Relaxed structures from a DFT study of these cases:
- a Si vacancy with added 2 H near the interface of SiO2 on the polar faces of 4H-SiC
- a Si vacancy near the interface of SiO2 on the polar faces of 4H-SiC

They can include metastable forms and reference structures, such as a clean host or a free molecule. Learned potentials proposed many of the starting structures, and made any amorphous part.

A periodic cell (C91H10O63Si119, net moment 2 μB), relaxed in r2SCAN:
283
Lattice="11.0972 0 0 -0.4268 11.089 0 -0.8096 0.6209 25.9901" pbc="T T T"
C 4.068 4.617 0.493
C 4.942 1.61 0.613
C 3.175 7.621 0.634
C 7.953 1.037 0.726
C 1.881 2.374 0.746
C 0.969 5.294 0.718
C 6.155 6.855 0.7
C 8.269 9.027 0.69
C 2.313 10.553 0.745
C 10.846 0.107 0.755
C 10.003 3.047 0.772
C 7.029 3.884 0.778
C 9.178 6.062 0.811
C 0.178 8.284 0.795
C 5.303 9.805 0.771
Si 3.628 2.879 1.21
Si 2.754 5.843 1.156
Si 6.589 2.167 1.341
Si 5.736 5.123 1.295
Si 7.849 7.319 1.347
Si 4.877 8.079 1.334
Si 1.891 8.813 1.337
Si 7.027 10.317 1.262
Si 4.031 11.033 1.347
Si 1.454 0.655 1.369
Si 0.599 3.571 1.372
Si 8.731 4.313 1.388
Si -0.23 6.58 1.428
Si 9.976 9.495 1.369
Si 9.626 1.361 1.484
C 3.611 2.89 3.146
C 2.74 5.837 3.115
C 6.581 2.148 3.229
C 5.717 5.109 3.193
C 7.865 7.318 3.23
C 4.868 8.07 3.216
C 1.892 8.803 3.226
C 7.022 10.31 3.185
C 4.023 11.032 3.23
C 1.456 0.665 3.251
C 9.588 1.385 3.32
C 0.606 3.605 3.253
C 8.724 4.354 3.26
C -0.233 6.569 3.283
C 9.987 9.518 3.252
Si 3.171 1.175 3.847
Si 5.295 3.383 3.836
Si 2.329 4.12 3.809
Si 4.435 6.338 3.819
Si 1.484 7.069 3.845
Si 6.58 8.57 3.834
Si 6.157 0.426 3.855
Si 0.196 1.893 3.914
Si 8.284 2.63 3.885
Si 10.433 4.842 3.888
Si 7.426 5.593 3.852
Si 9.57 7.803 3.885
Si 3.593 9.305 3.859
Si 0.604 10.024 3.875
Si 8.713 10.749 3.893
C 6.149 0.418 5.75
C 5.292 3.381 5.738
C 2.323 4.125 5.726
C 7.423 5.597 5.745
C 4.432 6.344 5.724
C 1.473 7.075 5.743
C 6.571 8.567 5.734
C 3.162 1.174 5.754
C 0.18 1.9 5.791
C 8.278 2.632 5.767
C 10.424 4.852 5.769
C 9.566 7.809 5.77
C 3.585 9.306 5.755
C 0.599 10.032 5.771
C 8.705 10.757 5.776
Si 1.459 0.671 6.403
Si 9.559 1.397 6.387
Si 6.564 2.139 6.375
Si 3.59 2.894 6.383
Si 0.619 3.632 6.383
Si 8.708 4.362 6.373
Si 5.707 5.112 6.357
Si 2.74 5.844 6.379
Si -0.235 6.581 6.375
Si 7.844 7.33 6.365
Si 4.862 8.07 6.369
Si 1.883 8.801 6.389
Si 9.988 9.534 6.402
Si 6.995 10.28 6.395
Si 4.014 11.028 6.387
C 5.697 5.117 8.241
C 7.836 7.339 8.241
C 1.448 0.677 8.297
C 9.552 1.397 8.263
C 6.555 2.135 8.259
C 3.584 2.893 8.285
C 0.617 3.638 8.267
C 8.706 4.362 8.251
C 2.728 5.847 8.279
C -0.238 6.59 8.254
C 4.855 8.073 8.262
C 1.872 8.806 8.28
C 9.981 9.542 8.29
C 6.988 10.288 8.287
C 4.005 11.029 8.283
Si 6.965 3.868 8.839
Si 9.136 6.12 8.833
Si 7.847 0.926 8.92
Si 4.854 1.66 8.936
Si 1.88 2.409 8.93
Si 10.012 3.112 8.86
Si 4.003 4.619 8.918
Si 1.024 5.358 8.926
Si 6.131 6.84 8.886
Si 3.153 7.574 8.915
Si 0.163 8.31 8.916
Si 8.265 9.054 8.916
Si 5.281 9.795 8.922
Si 2.302 10.53 8.919
Si -0.695 11.27 8.921
C 10.022 3.1 10.728
C 6.952 3.864 10.692
C 9.129 6.125 10.68
C 7.846 0.934 10.829
C 1.871 2.419 10.84
C 4 4.624 10.832
C 6.12 6.842 10.774
C 3.146 7.582 10.808
C 0.146 8.31 10.817
C 8.254 9.054 10.817
C 5.275 9.804 10.818
C 2.291 10.536 10.81
C -0.706 11.277 10.825
C 4.847 1.665 10.864
C 1.016 5.361 10.852
Si 8.7 4.365 11.114
Si 1.437 0.683 11.423
Si 6.573 2.177 11.448
Si 5.735 5.113 11.383
Si -0.307 6.578 11.435
Si 7.824 7.308 11.396
Si 1.857 8.81 11.431
Si 9.96 9.548 11.434
Si 9.549 1.43 11.471
Si 3.566 2.911 11.497
Si 0.572 3.635 11.475
Si 2.735 5.87 11.473
Si 4.867 8.085 11.47
Si 6.975 10.28 11.474
Si 3.992 11.011 11.476
C 8.719 4.316 12.84
C 7.954 7.138 13.225
C 1.436 0.688 13.287
C 5.776 5.097 13.28
C 4.779 8.077 13.313
C 1.822 8.822 13.307
C 9.953 9.568 13.338
C 6.998 10.444 13.319
C 6.574 2.211 13.375
C 0.538 3.645 13.441
C 2.765 5.878 13.415
C -0.337 6.563 13.358
C 3.979 11.004 13.394
C 9.559 1.456 13.5
C 3.542 2.93 13.464
Si 7.602 5.42 13.806
Si 8.313 2.878 13.901
Si 5.297 3.431 13.935
Si 10.155 4.806 13.878
Si 4.572 6.385 13.851
Si 1.381 7.104 13.931
Si 9.479 7.837 13.905
Si 0.574 10.057 13.913
Si 8.664 10.777 13.943
Si 6.113 0.457 13.969
Si 3.133 1.152 13.961
Si 0.21 1.895 14.019
Si 3.539 9.234 14.002
Si 2.227 4.206 14.061
C 8.667 4.402 15.166
H 1.213 7.187 15.379
O 9.253 7.966 15.522
O 6.023 0.578 15.582
O 2.96 1.009 15.599
O 5.45 3.668 15.575
O 5.027 6.279 15.63
O 3.293 8.964 15.63
O 0.613 10.232 15.566
O 0.458 1.69 15.691
O 2.025 4.458 15.696
O 8.639 10.528 15.725
Si 1.547 0.544 16.248
H 5.138 7.125 16.175
H 8.641 4.452 16.251
H 8.863 11.28 16.387
Si 8.385 8.948 16.453
Si 5.262 4.87 16.598
O 6.847 8.629 16.656
H 10.398 1.793 16.939
Si 6.147 0.902 17.142
Si 2.413 5.144 17.116
O 2.474 6.756 17.066
Si 3.114 8.261 17.093
O 9.698 1.336 17.447
O 7.254 2.069 17.391
O 3.921 4.65 17.441
O 4.658 8.083 17.569
O 4.768 1.55 17.707
O 6.367 5.208 17.701
O 9.137 8.989 17.88
O 6.191 10.65 17.875
O 1.226 11.491 17.85
O 2.155 9.099 18.072
Si 5.893 9.038 18.216
Si 8.575 2.176 18.303
O 1.539 4.571 18.348
O 8.99 3.735 18.498
O 9.06 6.461 18.73
Si 8.576 7.991 19.05
Si 1.561 10.318 18.965
O 6.975 8.154 19.119
Si 4.557 2.2 19.18
Si 5.975 5.006 19.317
O 2.998 2.569 19.353
O 5.446 3.499 19.483
Si 8.847 5.042 19.479
O 4.929 9.49 19.568
O 8.32 1.416 19.698
Si 1.904 3.692 19.681
O 0.171 10.023 19.727
H 5.014 6 19.78
O 7.366 5.087 20.127
O 2.643 10.64 20.128
O 5.099 1.093 20.206
O 0.548 2.963 20.191
O 9.24 8.478 20.426
Si 4.261 10.624 20.455
O 9.904 4.867 20.674
O 2.447 4.654 20.889
Si -0.887 9.678 20.899
Si 8.728 1.139 21.242
Si -0.467 3.57 21.319
O 9.312 10.96 21.313
O 9.551 2.457 21.72
O 1.069 6.678 21.793
O 4.739 10.481 22.015
O 7.392 0.928 22.142
Si 1.675 5.228 22.202
O -0.105 9.067 22.179
O 0.461 4.165 22.524
Si 0.232 7.627 22.805
Si 5.653 11.448 22.953
O 9.976 6.808 23.212
O 2.571 5.459 23.521
O 5.136 1.45 23.676
O 8.825 4.46 24.084
O 1.174 7.851 24.105
O 4.212 3.672 24.22
O 9.729 2.024 24.312
O 5.103 5.987 24.309
O 3.949 8.187 24.274
O 6.682 8.243 24.28
O 2.372 10.105 24.319
O 8.723 10.36 24.331
O 6.187 10.66 24.253
O -0.004 11.261 24.32
O 2.615 1.591 24.357
Si 9.583 5.875 24.469
Si 3.727 5.138 24.61
Si 4.106 2.157 24.693
Si 5.329 7.51 24.823
Si 2.458 8.557 24.782
Si 7.318 9.671 24.823
Si 1.496 11.321 24.89
Si 9.627 11.625 24.883
Si 8.77 3.124 25.035
O 7.398 2.162 25.311
O -0.104 5.645 25.282
O 8.54 6.757 25.351
H 0.983 3.004 25.641
H 6.251 4.495 25.674
H -0.653 8.859 25.69
H 4.466 10.436 25.667

A periodic cell (C91H10O63Si119, net moment 2 μB), relaxed in r2SCAN:
283
Lattice="11.0972 0 0 -0.4268 11.089 0 -0.8096 0.6209 25.9901" pbc="T T T"
C 4.067 4.612 0.49
C 4.94 1.606 0.607
C 3.173 7.617 0.63
C 7.951 1.034 0.721
C 1.878 2.37 0.743
C 0.966 5.29 0.714
C 6.153 6.851 0.698
C 8.267 9.022 0.688
C 2.31 10.549 0.742
C 10.843 0.103 0.751
C 10.001 3.042 0.768
C 7.026 3.88 0.775
C 9.176 6.058 0.807
C 0.175 8.279 0.793
C 5.3 9.8 0.768
Si 3.626 2.875 1.205
Si 2.751 5.838 1.152
Si 6.587 2.162 1.336
Si 5.733 5.118 1.292
Si 7.847 7.314 1.344
Si 4.874 8.074 1.331
Si 1.888 8.808 1.333
Si 7.025 10.313 1.258
Si 4.029 11.028 1.343
Si 1.451 0.65 1.366
Si 0.596 3.567 1.368
Si 8.729 4.308 1.383
Si -0.232 6.575 1.425
Si 9.974 9.491 1.365
Si 9.624 1.356 1.478
C 3.608 2.884 3.143
C 2.737 5.831 3.113
C 1.452 0.659 3.248
C 6.577 2.141 3.225
C 0.602 3.599 3.249
C 5.714 5.102 3.191
C 7.862 7.311 3.228
C 4.865 8.063 3.213
C 1.889 8.797 3.223
C 9.984 9.512 3.249
C 7.019 10.304 3.182
C 4.02 11.026 3.227
C 9.585 1.379 3.317
C 8.721 4.348 3.257
C -0.237 6.562 3.28
Si 3.168 1.168 3.844
Si 5.292 3.376 3.832
Si 2.325 4.113 3.805
Si 7.423 5.586 3.85
Si 4.432 6.331 3.816
Si 1.481 7.062 3.841
Si 6.577 8.563 3.831
Si 6.154 0.42 3.851
Si 0.193 1.887 3.91
Si 8.281 2.623 3.881
Si 10.43 4.835 3.885
Si 9.566 7.796 3.883
Si 3.589 9.298 3.856
Si 0.601 10.018 3.872
Si 8.71 10.743 3.889
C 6.145 0.41 5.747
C 5.288 3.373 5.736
C 2.318 4.117 5.723
C 7.419 5.589 5.743
C 4.428 6.335 5.722
C 1.469 7.066 5.74
C 6.567 8.559 5.732
C 3.158 1.166 5.751
C 0.176 1.892 5.788
C 8.274 2.624 5.764
C 10.42 4.843 5.767
C 9.562 7.801 5.768
C 3.581 9.298 5.752
C 0.594 10.024 5.769
C 8.701 10.749 5.773
Si 1.453 0.663 6.399
Si 9.555 1.389 6.385
Si 6.561 2.131 6.372
Si 3.586 2.886 6.379
Si 0.615 3.624 6.38
Si 8.704 4.354 6.371
Si 5.704 5.104 6.355
Si 2.735 5.836 6.376
Si -0.24 6.573 6.372
Si 7.841 7.322 6.364
Si 4.858 8.061 6.365
Si 1.879 8.792 6.384
Si 9.984 9.526 6.4
Si 6.991 10.272 6.392
Si 4.01 11.02 6.382
C 5.694 5.107 8.24
C 7.831 7.33 8.241
C 1.442 0.667 8.294
C 9.547 1.387 8.261
C 6.551 2.125 8.258
C 3.579 2.884 8.283
C 0.612 3.628 8.265
C 8.701 4.351 8.251
C 2.723 5.837 8.276
C -0.244 6.579 8.252
C 4.85 8.062 8.258
C 1.867 8.795 8.276
C 9.975 9.532 8.289
C 6.984 10.278 8.285
C 3.999 11.02 8.28
Si 6.96 3.857 8.838
Si 9.131 6.109 8.833
Si 7.844 0.916 8.919
Si 4.85 1.651 8.929
Si 1.874 2.398 8.925
Si 10.008 3.1 8.861
Si 3.998 4.61 8.914
Si 1.019 5.348 8.925
Si 6.127 6.831 8.885
Si 3.148 7.563 8.912
Si 0.158 8.299 8.915
Si 8.259 9.044 8.917
Si 5.275 9.783 8.914
Si 2.295 10.519 8.911
Si -0.702 11.259 8.921
C 10.017 3.086 10.728
C 6.946 3.853 10.695
C 9.123 6.112 10.68
C 7.842 0.924 10.831
C 1.866 2.406 10.837
C 3.996 4.615 10.829
C 6.116 6.832 10.774
C 3.142 7.57 10.804
C 0.139 8.296 10.813
C 8.245 9.044 10.821
C 5.267 9.79 10.81
C 2.282 10.522 10.802
C -0.714 11.263 10.823
C 4.843 1.655 10.861
C 1.01 5.348 10.851
Si 8.698 4.351 11.116
Si 1.426 0.669 11.412
Si 6.571 2.167 11.445
Si 5.73 5.104 11.383
Si -0.313 6.566 11.437
Si 7.82 7.296 11.399
Si 1.849 8.793 11.424
Si 9.955 9.534 11.443
Si 3.983 10.996 11.45
Si 9.546 1.416 11.485
Si 3.56 2.905 11.486
Si 0.565 3.623 11.475
Si 2.729 5.859 11.473
Si 4.861 8.071 11.472
Si 6.963 10.271 11.467
C 8.713 4.296 12.842
C 7.959 7.118 13.226
C 1.423 0.67 13.277
C 5.772 5.09 13.279
C 4.786 8.069 13.314
C 1.816 8.805 13.301
C 9.946 9.55 13.334
C 6.98 10.449 13.316
C 6.567 2.2 13.399
C 0.532 3.627 13.441
C 2.761 5.866 13.416
C -0.344 6.546 13.358
C 3.961 10.992 13.373
C 9.552 1.431 13.499
C 3.535 2.922 13.459
Si 7.603 5.405 13.811
Si 6.088 0.451 13.892
Si 3.106 1.147 13.905
Si 8.329 2.86 13.914
Si 5.289 3.436 13.939
Si 10.152 4.793 13.878
Si 4.571 6.381 13.852
Si 1.372 7.088 13.929
Si 9.476 7.825 13.933
Si 0.56 10.034 13.909
Si 0.199 1.874 14.023
Si 3.529 9.202 13.99
Si 8.653 10.743 14.017
Si 2.216 4.198 14.06
C 8.67 4.39 15.168
H 1.209 7.181 15.377
O 9.244 7.932 15.543
O 5.716 0.624 15.646
O 3.038 0.96 15.577
O 5.454 3.661 15.581
O 5.035 6.266 15.636
O 3.306 8.979 15.631
O 0.658 10.211 15.559
O 8.564 10.483 15.643
H 4.713 0.67 15.745
O 0.52 1.672 15.68
O 2.029 4.44 15.697
Si 1.579 0.517 16.243
H 5.148 7.115 16.181
H 8.649 4.445 16.253
Si 8.396 9.032 16.408
Si 5.265 4.864 16.613
O 6.859 8.625 16.669
O 2.493 6.744 17.04
H 10.509 1.796 17.055
Si 2.417 5.134 17.114
Si 3.128 8.249 17.091
Si 6.308 0.961 17.234
O 7.559 1.962 17.206
O 3.922 4.63 17.445
O 4.673 8.068 17.558
O 6.358 5.192 17.729
O 4.988 1.724 17.771
O 6.233 10.648 17.84
O 1.341 11.477 17.833
O 10.101 1.555 17.899
O 9.137 9.039 17.856
O 2.174 9.068 18.088
Si 5.938 9.015 18.175
Si 8.722 2.221 18.345
O 1.547 4.579 18.354
O 8.863 3.827 18.522
O 9.101 6.508 18.721
Si 8.601 8.036 19.015
Si 1.597 10.307 18.97
O 6.993 8.158 19.123
Si 4.618 2.282 19.265
O 3.043 2.604 19.353
Si 5.979 5.091 19.361
Si 8.831 5.122 19.503
O 4.96 9.526 19.517
O 5.47 3.585 19.636
O 8.231 1.491 19.707
Si 1.922 3.711 19.691
O 0.201 10.048 19.724
H 4.986 6.083 19.753
O 2.677 10.631 20.133
O 5.111 1.111 20.233
O 0.575 2.986 20.216
O 7.36 5.251 20.172
O 9.25 8.517 20.404
Si 4.294 10.625 20.445
O 9.908 4.894 20.676
O 2.46 4.681 20.895
Si -0.882 9.714 20.878
Si 8.716 1.175 21.226
Si -0.462 3.599 21.318
O 9.313 11.004 21.267
O 9.551 2.485 21.707
O 1.071 6.706 21.791
O 4.778 10.465 22.001
O 7.403 0.944 22.158
Si 1.676 5.256 22.202
O -0.118 9.095 22.171
O 0.459 4.198 22.529
Si 0.221 7.653 22.796
Si 5.664 11.449 22.952
O 9.972 6.822 23.209
O 2.572 5.481 23.524
O 5.125 1.441 23.665
O 8.828 4.462 24.081
O 1.159 7.873 24.101
O 4.201 3.67 24.21
O 9.728 2.021 24.307
O 5.106 5.982 24.309
O 3.945 8.179 24.27
O 6.678 8.243 24.277
O 2.382 10.109 24.32
O 8.723 10.355 24.327
O 6.188 10.664 24.259
O -0.006 11.255 24.319
O 2.607 1.591 24.355
Si 9.584 5.88 24.461
Si 3.725 5.138 24.607
Si 4.1 2.154 24.686
Si 5.326 7.506 24.82
Si 2.454 8.558 24.777
Si 7.317 9.668 24.82
Si 1.494 11.318 24.887
Si 9.625 11.621 24.877
Si 8.77 3.123 25.029
O 7.396 2.16 25.306
O -0.105 5.648 25.277
O 8.539 6.757 25.348
H 0.981 2.999 25.638
H 6.249 4.491 25.672
H -0.656 8.854 25.688
H 4.463 10.431 25.664

A periodic cell (C91H10O63Si119, charge -1, net moment 1 μB), relaxed in r2SCAN:
283
Lattice="11.0972 0 0 -0.4268 11.089 0 -0.8096 0.6209 25.9901" pbc="T T T"
C 4.057 4.632 0.505
C 4.929 1.63 0.643
C 3.169 7.622 0.632
C 7.956 1.038 0.734
C 0.968 5.297 0.727
C 6.155 6.859 0.701
C 8.272 9.024 0.699
C 10.846 0.107 0.759
C 1.881 2.377 0.755
C 10.009 3.048 0.781
C 7.028 3.885 0.775
C 9.178 6.062 0.813
C 0.179 8.284 0.8
C 5.3 9.811 0.78
C 2.313 10.556 0.755
Si 3.621 2.893 1.235
Si 2.749 5.849 1.175
Si 5.734 5.125 1.298
Si 4.875 8.082 1.339
Si 1.891 8.814 1.346
Si 7.029 10.317 1.273
Si 1.455 0.657 1.379
Si 6.592 2.171 1.35
Si 0.601 3.574 1.384
Si 8.732 4.313 1.392
Si -0.23 6.581 1.436
Si 7.85 7.317 1.355
Si 9.979 9.495 1.379
Si 4.03 11.038 1.362
Si 9.628 1.361 1.494
C 2.745 5.838 3.124
C 6.588 2.145 3.233
C 3.614 2.892 3.159
C 5.723 5.106 3.193
C 7.87 7.314 3.233
C 4.873 8.067 3.217
C 1.898 8.8 3.23
C 7.028 10.306 3.189
C 4.029 11.031 3.238
C 1.462 0.663 3.256
C 9.596 1.382 3.326
C 0.613 3.603 3.258
C 8.73 4.351 3.26
C -0.228 6.566 3.286
C 9.993 9.516 3.256
Si 5.303 3.381 3.846
Si 2.334 4.119 3.824
Si 4.443 6.336 3.828
Si 6.586 8.566 3.843
Si 6.165 0.423 3.865
Si 3.178 1.173 3.86
Si 0.204 1.89 3.922
Si 8.292 2.627 3.894
Si 10.439 4.838 3.895
Si 7.432 5.589 3.86
Si 1.49 7.067 3.855
Si 9.575 7.799 3.894
Si 3.6 9.302 3.87
Si 0.611 10.021 3.884
Si 8.72 10.745 3.902
C 5.305 3.375 5.741
C 2.335 4.118 5.73
C 7.435 5.59 5.746
C 4.446 6.337 5.727
C 1.485 7.067 5.746
C 6.583 8.559 5.737
C 6.162 0.41 5.753
C 3.175 1.167 5.758
C 0.193 1.891 5.792
C 8.29 2.625 5.768
C 10.436 4.843 5.769
C 9.577 7.801 5.771
C 3.599 9.298 5.759
C 0.611 10.024 5.774
C 8.716 10.748 5.778
Si 1.472 0.663 6.412
Si 9.572 1.389 6.394
Si 6.577 2.132 6.385
Si 3.605 2.887 6.393
Si 0.632 3.622 6.388
Si 8.72 4.354 6.382
Si 5.722 5.106 6.37
Si 2.754 5.837 6.387
Si -0.225 6.572 6.382
Si 7.857 7.322 6.377
Si 4.878 8.061 6.382
Si 1.897 8.793 6.396
Si 9.999 9.525 6.412
Si 7.008 10.271 6.408
Si 4.029 11.021 6.398
C 8.723 4.351 8.25
C 5.718 5.108 8.246
C 7.854 7.327 8.245
C 1.467 0.665 8.296
C 9.57 1.385 8.258
C 6.571 2.123 8.258
C 3.604 2.881 8.287
C 0.637 3.622 8.26
C 2.749 5.835 8.276
C -0.222 6.576 8.252
C 4.877 8.06 8.268
C 1.893 8.794 8.277
C 9.996 9.528 8.292
C 7.006 10.275 8.29
C 4.023 11.018 8.287
Si 6.984 3.853 8.849
Si 9.15 6.108 8.849
Si 7.865 0.915 8.931
Si 4.875 1.648 8.95
Si 1.901 2.395 8.935
Si 10.031 3.098 8.862
Si 4.026 4.605 8.926
Si 1.044 5.341 8.921
Si 6.159 6.829 8.91
Si 3.174 7.561 8.918
Si 0.185 8.296 8.916
Si 8.279 9.037 8.939
Si 5.301 9.784 8.937
Si 2.322 10.518 8.926
Si -0.677 11.258 8.925
C 10.048 3.083 10.716
C 6.975 3.847 10.693
C 9.145 6.112 10.687
C 7.866 0.921 10.816
C 1.899 2.4 10.838
C 4.028 4.605 10.828
C 1.044 5.334 10.827
C 6.153 6.828 10.796
C 3.168 7.563 10.805
C 0.176 8.289 10.803
C 8.272 9.036 10.827
C 5.294 9.787 10.822
C 2.313 10.52 10.81
C -0.683 11.263 10.816
C 4.871 1.648 10.872
Si 8.726 4.347 11.116
Si 1.457 0.665 11.426
Si 5.764 5.095 11.403
Si -0.274 6.547 11.408
Si 1.882 8.793 11.43
Si 9.983 9.53 11.417
Si 9.564 1.415 11.473
Si 6.604 2.159 11.467
Si 3.595 2.896 11.51
Si 0.596 3.612 11.467
Si 2.759 5.844 11.463
Si 7.851 7.298 11.491
Si 4.89 8.067 11.463
Si 6.994 10.271 11.518
Si 4.014 10.993 11.491
C 8.744 4.286 12.837
C 1.458 0.669 13.286
C 5.816 5.076 13.277
C -0.264 6.521 13.323
C 7.936 7.171 13.322
C 4.723 8.023 13.307
C 1.849 8.803 13.309
C 9.982 9.537 13.299
C 6.993 10.386 13.318
C 6.599 2.195 13.396
C 0.569 3.615 13.425
C 2.788 5.849 13.369
C 4 10.993 13.405
C 9.583 1.431 13.456
C 3.574 2.918 13.473
Si 7.653 5.431 13.786
Si 9.54 7.778 13.751
Si 8.348 2.851 13.891
Si 10.192 4.769 13.85
Si 4.586 6.315 13.919
Si 1.435 7.067 13.898
Si 0.586 10.037 13.901
Si 8.641 10.746 13.911
Si 6.176 0.415 13.954
Si 3.154 1.144 13.97
Si 0.207 1.865 14.005
Si 5.344 3.42 13.964
Si 2.25 4.192 14.046
Si 3.549 9.237 14.027
H 6.835 8.259 15.089
C 8.726 4.392 15.16
H 1.273 7.138 15.351
O 9.633 7.963 15.543
O 6.027 0.485 15.585
O 2.948 1.023 15.609
O 5.496 3.631 15.607
O 4.804 6.189 15.563
O 0.647 10.206 15.558
O 8.736 10.503 15.58
O 0.419 1.659 15.679
O 2.015 4.484 15.678
O 3.329 8.972 15.662
O 7.063 8.396 16.034
H 9.732 7.145 16.057
Si 1.523 0.544 16.23
H 8.707 4.42 16.248
Si 8.494 9.084 16.26
Si 5.203 4.935 16.513
Si 6.216 0.796 17.129
H 10.393 1.735 17.078
Si 2.429 5.149 17.099
O 2.466 6.767 17.113
Si 3.102 8.267 17.109
O 7.436 1.841 17.321
O 3.909 4.599 17.437
O 6.302 5.289 17.649
O 4.885 1.48 17.776
O 4.561 8.218 17.801
O 8.963 8.992 17.783
O 1.219 11.504 17.839
O 10.004 1.531 17.945
O 6.125 10.463 17.862
O 2.098 9.103 18.079
O 1.517 4.609 18.332
Si 8.606 2.174 18.379
O 8.751 3.795 18.532
Si 5.622 9.114 18.608
O 8.994 6.507 18.687
Si 1.498 10.331 18.945
Si 8.454 8.02 18.979
O 6.848 8.138 19.02
Si 4.568 2.247 19.167
Si 5.895 5.069 19.237
O 3.003 2.627 19.302
O 5.5 3.518 19.443
Si 8.718 5.101 19.483
Si 1.891 3.732 19.654
H 4.856 5.98 19.708
O 0.095 10.02 19.688
O 8.164 1.473 19.776
O 4.914 9.6 19.969
O 7.243 5.283 20.12
O 0.53 3.029 20.193
O 2.539 10.677 20.163
O 4.977 1.201 20.325
O 9.087 8.571 20.344
O 9.805 4.901 20.656
Si 4.09 10.785 20.666
O 2.436 4.682 20.883
Si -0.978 9.71 20.853
Si 8.674 1.185 21.276
Si -0.512 3.627 21.294
O 9.261 11.004 21.311
O 9.529 2.496 21.724
O 1.049 6.723 21.764
O -0.212 9.06 22.125
O 7.361 0.947 22.215
Si 1.653 5.271 22.181
O 4.538 10.669 22.222
O 0.413 4.238 22.5
Si 0.194 7.651 22.78
Si 5.631 11.532 23.069
O 9.961 6.807 23.209
O 2.534 5.528 23.513
O 5.221 1.577 23.829
O 8.833 4.459 24.095
O 1.14 7.906 24.074
O 4.094 3.7 24.22
O 9.76 2.03 24.314
O 5.081 5.988 24.313
O 3.933 8.179 24.273
O 6.671 8.25 24.278
O 2.38 10.109 24.332
O 8.709 10.372 24.332
O 6.167 10.661 24.306
O -0.003 11.242 24.33
O 2.623 1.576 24.362
Si 9.586 5.878 24.474
Si 3.677 5.178 24.614
Si 4.073 2.204 24.751
Si 5.319 7.511 24.826
Si 2.442 8.558 24.78
Si 7.314 9.671 24.839
Si 1.497 11.315 24.905
Si 9.63 11.625 24.889
Si 8.795 3.122 25.046
O 7.441 2.142 25.323
O -0.098 5.663 25.285
O 8.538 6.76 25.352
H 0.989 3.01 25.65
H 6.25 4.494 25.671
H -0.65 8.859 25.695
H 4.458 10.442 25.677
